La2MgNi16 [R3m]; r2SCAN meta-GGA; ΔEf: -0.14 eV per atom
C2/m Ga4GeO8(001) on Fdd2 Ba3P4(110), fit 2; r²SCAN+rVV10 with HSE06 band edges; valence band discontinuity ΔEv (positive if higher in Ga4GeO8): -3.77 eV; conduction band discontinuity ΔEc (positive if higher in Ga4GeO8): -0.592 eV
cubic CdS(100) on a K2HgO2(001) substrate; r²SCAN+rVV10; interfacial work of separation: 0.451 J/m^2; shortest distance across the interface: 2.11 Å; interface dipole potential: 1.55 eV
Al(110) on a LaOS(110) substrate, coincidence cell 2; r²SCAN+rVV10 (remark: this method failed a lab check: work of separation); interfacial work of separation: 1.15 J/m^2
F-43m AlP(110) on Pbcm PbO(100); r²SCAN+rVV10; interfacial work of separation: 0.290 J/m^2; shortest distance across the interface: 3.45 Å; interface dipole potential: 0.272 eV
Bi2Se3(0001) on an InP(111)B substrate; r²SCAN+rVV10; interfacial work of separation: 0.275 J/m^2; shortest distance across the interface: 3.58 Å; interface dipole potential: -0.0861 eV
rhombohedral BaTiO3(11-20) on an AlF3(10-14) substrate; r²SCAN+rVV10; interfacial work of separation: 1.37 J/m^2; shortest distance across the interface: 1.82 Å; interface dipole potential: -3.10 eV
tetragonal ZrO2(001) deposited on BaCu2O2(001); r²SCAN+rVV10 with HSE06 band edges; valence band discontinuity ΔEv (positive if higher in ZrO2): -4.52 eV; conduction band discontinuity ΔEc (positive if higher in ZrO2): -1.41 eV